Calculated properties

Ta₄Pd₂N (Fd3̄m) was studied in DFT-r2SCAN, where its DOS at the Fermi level equals 0.53 per eV per atom.

Within DFT-r2SCAN, TiTa₃B₈ (P6/mmm) is found to have a DOS at the Fermi level of 0.25 per eV per atom.

Within DFT-r2SCAN, Zr3Ga7 (C2/m) is found to have a DOS at the Fermi level of 0.39 per eV per atom.

Within DFT-r2SCAN, Er₅Ir₄Si₁₀ (P4/mbm) is found to have a DOS at the Fermi level of 0.35 per eV per atom.

Within DFT-r2SCAN, Mg₁₁Pd₄Pt₉ (Cmmm) is found to have a DOS at the Fermi level of 0.22 per eV per atom.

Within DFT-r2SCAN, CeMg₃ (Fm3̄m) is found to have a DOS at the Fermi level of 0.57 per eV per atom.

Co2AuAl3 (P4/mmm) was studied in DFT-r2SCAN, where its DOS at the Fermi level equals 0.25 per eV per atom.

Within DFT-r2SCAN, Mg₃Ag₄Zn₂In₂ (P3̄m1) is found to have a DOS at the Fermi level of 0.23 per eV per atom.